Computed values

r2SCAN + SOC run on barium strontium oxide (Ba2SrO3) (Fddd, orthorhombic), conduction electrons finished: thermoelectric power at 300 K and a carrier density of 1e+18 cm⁻³ = -519 uV/K, thermoelectric power at 300 K and a carrier density of 1e+19 cm⁻³ = -323 uV/K, thermoelectric power at 300 K and a carrier density of 1e+20 cm⁻³ = -142 uV/K, thermoelectric power at 300 K and a carrier density of 1e+21 cm⁻³ = -33 uV/K
r2SCAN + SOC run on Tl3SbS4 (P-1, triclinic), p-type conduction finished: thermoelectric power at 300 K and a carrier density of 1e+18 cm⁻³ = 591 uV/K, thermoelectric power at 300 K and a carrier density of 1e+19 cm⁻³ = 394 uV/K, thermoelectric power at 300 K and a carrier density of 1e+20 cm⁻³ = 200 uV/K, thermoelectric power at 300 K and a carrier density of 1e+21 cm⁻³ = 47 uV/K
r2SCAN + SOC run on Li6Si2O7 (P-42_1m, tetragonal), conduction electrons finished: thermoelectric power at 300 K and a carrier density of 1e+18 cm⁻³ = -438 uV/K, thermoelectric power at 300 K and a carrier density of 1e+19 cm⁻³ = -244 uV/K, thermoelectric power at 300 K and a carrier density of 1e+20 cm⁻³ = -87 uV/K, thermoelectric power at 300 K and a carrier density of 1e+21 cm⁻³ = -24 uV/K
HSE06 + SOC run on BaSr2(AsO4)2 (R-3m), electrons finished: thermoelectric power at 300 K and a carrier density of 1e+18 cm⁻³ = -377 uV/K, thermoelectric power at 300 K and a carrier density of 1e+19 cm⁻³ = -189 uV/K, thermoelectric power at 300 K and a carrier density of 1e+20 cm⁻³ = -57 uV/K